Calculated properties

Au2InBi (P4/mmm) (uniaxial strain ε = -0.75% along [100]) was studied in PET-MAD-S 1.6 (machine-learned potential), where its total energy per atom referenced to zero strain equals 0.141 meV per atom and its tension-positive uniaxial stress equals -0.177 GPa.
Within r²SCAN, Ti2NiZn5 (I4/mmm) ((110) in-plane biaxial strain of +0.5%) is found to have a cell parameter a of 3.870 Å, a cell length c of 14.86 Å, a mass density of 7.183 g/cm³, an average distance from each atom to its closest neighbor of 2.615 Å, a shortest center-to-vertex distance in the Zn coordination polyhedron of 2.582 Å and a maximum distance from Zn to its first-shell neighbors of 2.863 Å.